DFT results

r²SCAN run on Sn2ZnAgTa2TiGe in Cm, no. 8 finished: E_form = -0.12 eV per atom
r²SCAN+DMFT at 600 K with a fixed double counting, paramagnetic run on VLiTe2 in C2/m, no. 12, double counting: fixed, bands: r2scan, kelvin: 600 finished: paramagnetic DMFT band gap = 0.0 eV, largest long-lived local moment of the paramagnet along a single axis from dynamical mean-field theory = 2.30 μB, maximum DMFT instantaneous local moment √⟨m_z²⟩ = 2.62 μB
r²SCAN run on HfZnO3 in Pca2_1, no. 29 finished: volume per atom = 11.4 Å³/atom
r²SCAN+rVV10 run on CrAlPtSe4 in P3m1, no. 156 finished: crystal density = 6.63 g/cm³, formation energy with respect to competing phases = 113 meV/atom, cohesive energy of the solid = 4.17 eV per atom, N(E_F) = 0.23 per eV per atom
r²SCAN+U run on CrScF5 in P-1, no. 2 finished: volume per atom = 15.0 Å³/atom
r²SCAN+rVV10 run on Ag5PO4 in P2, no. 3 finished: crystal density = 7.43 g/cm³, formation energy with respect to competing phases = 40 meV/atom, cohesive energy of the solid = 4.04 eV per atom, N(E_F) = 0.05 per eV per atom
r²SCAN+U run on FeKO2 in C2/c, no. 15 finished: crystal density = 2.98 g/cm³
r²SCAN+U run on BaLaMnF7 in P21/c finished: crystal density = 5.24 g/cm³, formation energy with respect to competing phases = 25 meV/atom
r²SCAN+U run on IrSc2Ni3Ba6O18 in R-3m, no. 166 finished: maximum magnetic moment on an individual atom = 1.10 μB, saturation magnetic polarisation J_s = 0.00 T, min(E_non-FM) − E_FM = -36.2 meV per magnetic atom
r²SCAN+rVV10 run on In2HgTe3I2 in C2, no. 5 finished: crystal density = 5.87 g/cm³, formation energy with respect to competing phases = 33 meV/atom, cohesive energy of the solid = 2.47 eV per atom
r²SCAN+rVV10 run on WHgI6 in P4_2/mcm, no. 132 finished: crystal density = 6.33 g/cm³, formation energy with respect to competing phases = 216 meV/atom, cohesive energy of the solid = 2.23 eV per atom, N(E_F) = 0.60 per eV per atom
r²SCAN run on ZnMgSe2(110) surface in I-42d, no. 122 finished: surface energy = 0.48 J/m2
r²SCAN run on In2Pd6LiB in Fm-3m, no. 225 finished: magnetization M = 0.00 μB per atom
r²SCAN run on BiCu8 in P3, no. 143 finished: E_form = 0.03 eV per atom
r²SCAN run on Nb4Ru3Ba7O21 in R3, no. 146 (remark: the magnetic order is undecided) finished: maximum magnetic moment on an individual atom = 0.43 μB, saturation magnetic polarisation J_s = 0.05 T, absolute DOS spin polarization at E_F = 100 %, min(E_non-FM) − E_FM = 2 meV per magnetic atom
r²SCAN run on Ti3AlDyCa3O12(010) surface in Pc, no. 7 (remark: 4f levels left out) finished: ionization energy = 6.39 eV
r²SCAN+rVV10 run on InSb in P42/mnm finished: calculated direct band gap = 0.18 eV, calculated band gap with SOC = 0.00 eV [lab value: InSb (sphalerite, F-43m): band gap 0.17 eV (300 K, direct); InSb (zincblende, F-43m): band gap 0.17 eV (300 K)]
r²SCAN+DMFT at 600 K with a fixed double counting, paramagnetic run on Ni3ScB in Pm-3m, no. 221, double counting: fixed, bands: r2scan, kelvin: 600 finished: paramagnetic DMFT band gap = 0.0 eV, mass enhancement m*/m from DFT+DMFT = 1.23, Sommerfeld coefficient γ per formula unit from DMFT = 8.4 mJ/(mol K²), largest long-lived local moment of the paramagnet along a single axis from dynamical mean-field theory = 0.08 μB, maximum DMFT instantaneous local moment √⟨m_z²⟩ = 1.00 μB
QSGW run on HgZnAs4 in C2 finished: calculated bandgap = 1.15 eV
r²SCAN+rVV10 run on Co3NbP2 in Pmmn, no. 59 finished: volume per atom = 11.6 Å³/atom
r²SCAN run on Fe2Ru3Si in P-3m1 finished: E_form = -0.30 eV per atom
r²SCAN+U run on NbCr2O6 in Pbcn, no. 60 finished: crystal density = 5.28 g/cm³, formation energy with respect to competing phases = 19 meV/atom
HSE06 run on CO2 in C2, no. 5 finished: calculated bandgap = 6.30 eV
r²SCAN run on Ga3Cu5Cr2 in P4/nmm, no. 129 finished: maximum magnetic moment on an individual atom = 3.30 μB, min(E_non-FM) − E_FM = -228 meV per magnetic atom